DFT results

formula	space group	system	method	vacuum work function [eV]
Ca2CdPt2	Immm, #71	(101) surface, Ca termination above 2 Pt	r2SCAN	2.39
CuSi4Zr4	C2/m, #12	(112) surface, Si termination above ZrSi	r2SCAN	4.12
Mg2B25	P-4n2	(110) surface, ending in 0.5 B (out of MgB2) over 2 B	r2SCAN	4.75
eta-Fe3NNb3	Fd-3m, #227	(100) surface, half a plane of Nb termination above Nb	r2SCAN	3.44